GGA-PBEsol gives TaPdNi2Ge2 in P4mm a transverse speed of sound in a polycrystal of 2.289 km/s and an elastic Debye temperature of 320.3 K. LDA gives Al3PAs2 in P3m1 a transverse speed of sound in a polycrystal of 3.584 km/s and an elastic Debye temperature of 426.6 K. PET-OMAD-S (machine-learned potential) predicts that MgCdSi2SbAs3 in P1 has a transverse speed of sound in a polycrystal of 2.340 km/s and an elastic Debye temperature of 266.7 K. PET-OMAD-S (machine-learned potential) gives Al5InAs6 in P-31m a transverse speed of sound in a polycrystal of 2.098 km/s and an elastic Debye temperature of 264.5 K. MACE-MPA-0 (machine-learned potential) predicts that ordered Mg0.25Cd0.5Zn0.25Se in Cm has a transverse speed of sound in a polycrystal of 1.865 km/s and an elastic Debye temperature of 205.7 K. HSE predicts that Ti3Ir2CoAl3 in P-62m has a transverse speed of sound in a polycrystal of 3.336 km/s and an elastic Debye temperature of 453.4 K. GGA-PBEsol gives Sn2HfSiO8 in Cmmm a transverse speed of sound in a polycrystal of 3.933 km/s and an elastic Debye temperature of 585.7 K. HSE predicts that Sc2TiInO in P4/mmm has a transverse speed of sound in a polycrystal of 3.423 km/s and an elastic Debye temperature of 442.3 K. GGA-PBEsol gives SrCaMo2O8 in I-4 a transverse speed of sound in a polycrystal of 2.749 km/s and an elastic Debye temperature of 383.5 K. SevenNet-0 (machine-learned potential) predicts that ordered Sr0.75Ca0.25O2 in P2 has a transverse speed of sound in a polycrystal of 2.825 km/s and an elastic Debye temperature of 384.0 K. GGA-PBEsol predicts that RuCo2GeSi2 in P4mm has a transverse speed of sound in a polycrystal of 2.447 km/s and an elastic Debye temperature of 364.0 K. PET-OMAD-S (machine-learned potential) gives Y3In2Ag in P-3m1 a transverse speed of sound in a polycrystal of 1.420 km/s and an elastic Debye temperature of 164.0 K. r²SCAN predicts that Si2S3O in C2 has a transverse speed of sound in a polycrystal of 3.407 km/s and an elastic Debye temperature of 408.0 K. GGA-PBEsol gives MgBe2Te3 in Cc a transverse speed of sound in a polycrystal of 2.330 km/s and an elastic Debye temperature of 263.1 K. LDA gives CuAgHgSnSe4 in I-4 a transverse speed of sound in a polycrystal of 1.665 km/s and an elastic Debye temperature of 190.9 K. HSE predicts that CaAgI2Br in C2 has a transverse speed of sound in a polycrystal of 1.160 km/s and an elastic Debye temperature of 119.4 K. GGA-PBEsol gives MgH2 in Pnma a transverse speed of sound in a polycrystal of 4.303 km/s and an elastic Debye temperature of 711.5 K. PET-OMAD-S (machine-learned potential) gives Ba5SrS2Se4 in C2/m a transverse speed of sound in a polycrystal of 2.168 km/s and an elastic Debye temperature of 223.2 K. PET-OMat-S (machine-learned potential) predicts that Cu2HgSiSTeSe2 in Cm has a transverse speed of sound in a polycrystal of 1.991 km/s and an elastic Debye temperature of 231.6 K. GGA-PBEsol predicts that Al4PAs3 in P3m1 has a transverse speed of sound in a polycrystal of 3.409 km/s and an elastic Debye temperature of 402.1 K. PET-MAD-S 1.6 (machine-learned potential) gives Cd7S4Te2Se in Imm2 a transverse speed of sound in a polycrystal of 1.656 km/s and an elastic Debye temperature of 182.2 K. MACE-MPA-0 (machine-learned potential) gives Cs5RbAu4I2 in C2/m a transverse speed of sound in a polycrystal of 0.984 km/s and an elastic Debye temperature of 87.63 K. GGA-PBEsol predicts that Be2Si2Bi3Sb in C2 has a transverse speed of sound in a polycrystal of 2.281 km/s and an elastic Debye temperature of 253.9 K. GGA-PBEsol gives BeZn2CdTe4 in Pm a transverse speed of sound in a polycrystal of 2.024 km/s and an elastic Debye temperature of 222.3 K.